{"compound": "bilayer of GaSe-type Ga2SeTe (Te-Ga-Ga-Se from the bottom) on GaSe-type Ga2SeTe (Se-Ga-Ga-Te from the bottom) in AbbA AccA stacking", "system": "stacking sequence read from the bottom up, capital letters denote anions", "method": "r²SCAN+rVV10", "remark": "not checked against measurements", "E − E(AbbA BaaB) [meV per unit cell]": 76.75, "interlayer separation measured between the facing planes of atoms [Å]": 4.297}
{"compound": "antiparallel bilayer of GaSe-type AlSe midway between AbbA BaaB and AbbA CbbC stacking", "system": "stacking sequence read from the bottom up, capital letters denote anions", "method": "r²SCAN+rVV10", "remark": "not checked against measurements", "E − E(AbbA BaaB) [meV per unit cell]": 13.07, "interlayer separation measured between the facing planes of atoms [Å]": 3.496}